Calculated properties

Formula; Symmetry; Case; Method; Remark; Result
quartz (SiO2); P3_221; O-site vacancy next to an O-site vacancy (V_{O}–V_{O}), charge +1, spin 1/2, about C1 symmetry; HSE06; this charge is never the stable one; "sum of O atomic spin populations 0.22 electrons; sum of Si atomic spin populations 0.78 electrons"
W(110) with 3.5 Cl per nm² on its terrace; -; etch step *WCl + *Cl → WCl2(g) (the W is an adatom, and takes Cl from the terrace), 1.13 nm² cell; RPBE//r2SCAN+rVV10; "not checked against measurements; the open-shell product is less sure"; maximum energy climb along the path through desorption, from any state to a later one 5.53 eV